Simulation summary

When SrSn3S4 (space group R-3m) is calculated with HSEsol, the magnetic moment is 0.00 μB/atom.
When hafnium copper silicide (Hf$_4$CuSi$_4$) (space group C2/m, no. 12) is calculated with r2SCAN, the rigidity modulus is 106 GPa and the modulus of elasticity is 260 GPa.
When intermetallic ThCu$_2$In (space group Fm$\bar{3}$m, no. 225) is calculated with isotropic Eliashberg theory in r2SCAN, the superconducting transition temperature from isotropic Eliashberg theory is 0.8 K.
When copper tin telluride (Cu$_5$Sn$_2$Te$_7$) (space group C2, no. 5) is calculated with r2SCAN, the ratio of the second-largest to the largest principal plasma energy is 1, the flat-surface solar absorptance is 66 %, the luminous transmittance in daylight (200 nm film) is 0.00 %, the localised surface plasmon Q factor (−ε$_1$/ε$_2$) for 555 nm light is 0.00, the 555 nm reflectivity is 28 % and the absolute reflectance anisotropy between polarizations at 555 nm is 0 points.
As measured, CdCu2GeTe4 (I-42m) has a density of 6.05 g/cm³ (tetragonal). We ran r2SCAN+rVV10 on CdCu$_2$GeTe$_4$ (space group I$\bar{4}$2m, no. 121) and found that its density is 6.06 g/cm^3, its E$_{compound}$ − E$_{competing}$ phases is 13 meV/atom and its E$_{coh}$ per atom is 3.16 eV atom⁻¹.
When intermetallic NbMo$_4$ (space group C2/m, no. 12) is calculated with r2SCAN, the signed spin polarisation of the current (majority +, minority −) is 0.00 %, the minimum plasma frequency over all directions is 7.55 eV, the max. eigenvalue of the ω$_p$ tensor is 7.81 eV, the ρλ is 7.6 10⁻¹⁶ Ω m², the resistivity–mean free path product along the most favorable axis is 7.1 10⁻¹⁶ Ω m² and the resistivity–mean free path product along the least favorable axis is 7.8 10⁻¹⁶ Ω m².
When Ta3Mo (space group Fm-3m) is calculated with r2SCAN, the rigidity modulus is 63 GPa and the modulus of elasticity is 173 GPa.
We ran AMSET without the carriers' screening of phonons (r2SCAN's bands fitted to HSE06's, with spin-orbit coupling) on AlGaCu$_2$Se$_2$S$_2$ (space group C2, no. 5) and found that its AMSET electron drift mobility at T = 900 K is 90 cm²/(V s), its AMSET-calculated power factor (PF) at 900 K, maximised over electron concentration is 7.4 μW/(cm K²), its thermoelectric power from AMSET for 10¹⁹ electrons/cm³ at 900 K is -239 uV/K, its peak dimensionless figure of merit for electron carriers at 900 K with an assumed phonon thermal conductivity κ$_{ph}$ is 0.49, its electron mobility μ$_e$ at 900 K along the second-highest-mobility axis (AMSET) is 89 cm²/(V s) and its electron POP scattering rate at 900 K (undoped crystal) is 77.1 per ps.
In experiments on PbTe (Fm-3m), the ionisation energy is 5 eV (photoemission threshold). When NaCl-type lead telluride(100) is calculated with r2SCAN, the ionization potential (IP) is 4.76 eV.
We ran r2SCAN on the (110) surface of Mg2ZnN2 (space group I4/mmm) and found that its surface energy γ is 0.72 J/m2.
We ran r2SCAN on ScInS3 (space group Cmc21) and found that its electronic dielectric permittivity ε$_{el}$ (r2SCAN meta-GGA) is 5.93.
When titanium tantalum carbide (TiTa$_2$C) (space group Cmmm, no. 65) is calculated with r2SCAN, the average volume per atom is 15.1 Å3/atom.
When SnAl$_4$Sb$_2$Te (space group I$\bar{4}$2m, no. 121) is calculated with HSE06+D3, the magnetic moment is 0.00 μB/atom.
When chalcopyrite-type BeSiP$_2$ is calculated with r2SCAN, the LTC in the direction of easiest heat flow at 300 K from the phonon Boltzmann equation at the r2SCAN level is 131.52 W/(m·K).
We ran r2SCAN on intermetallic TiV$_2$Mn (space group Immm, no. 71) and found that its magnetic moment is 0.00 μB/atom.
We ran r2SCAN on tetragonal pentatantalum trisilicide(111) and found that its surface energy γ is 2.52 J/m2.
We ran r2SCAN on the (110) surface of dysprosium oxysulfate (Dy$_2$O$_2$(SO$_4$)) (space group C2/c, no. 15) and found that its surface energy γ is 0.95 J/m2.
We ran r2SCAN on the (131) surface of Fe5Ir (space group Cmmm) and found that its vacuum work function is 4.90 eV.
We ran phonons alone in PBEsol, with the spins held in order, at 300 K on Fe7Co2 (space group P-3m1) and found that its electronic mean free path ℓ (300 K, phonon scattering only) is 29.5 nm and its resistivity due to electron-phonon scattering at 300 K is 5.44 micro-ohm cm.
We ran r2SCAN on neodymium nickel silicide (NdNiSi$_2$) (space group Cmcm, no. 63) and found that its clean-limit London penetration depth (r2SCAN, with any spin-orbit correction) is 50 nm, its r2SCAN superconducting coherence length in the clean limit, including any spin-orbit correction is 1867 nm, its λ × mean-squared phonon energy from r2SCAN (SOC correction included, if any) is 272 meV² and its Allen–Dynes logarithmic average frequency is 21.5 meV.
We ran optB86b-vdW on Sn$_3$Se$_2$S$_2$ (space group C2/m, no. 12) and found that its ΔE$_f$ is -0.42 eV atom⁻¹.
When Ca$_2$PF (space group Pmmn, no. 59) is calculated with GW (G₀W₀@r2SCAN), the calculated band gap E$_g$ is 2.56 eV.
When gadolinium copper oxide (Gd$_3$CuO$_6$) (space group P$\bar{1}$, no. 2) (temperature: 300) is calculated with r2SCAN+U, the relative weight of four-phonon processes in the scattering of heat-conducting phonons at 300 K (r2SCAN+U Boltzmann transport) is 14.6 % and the phonon mean free path at 50% cumulative lattice thermal conductivity at 300 K (BTE, r2SCAN+U) is 19.5 nm.
We ran r2SCAN on ordered Ga$_{0.875}$Al$_{0.125}$P(100) (space group F$\bar{4}$3m, no. 216) and found that its surface energy γ is 1.25 J/m2.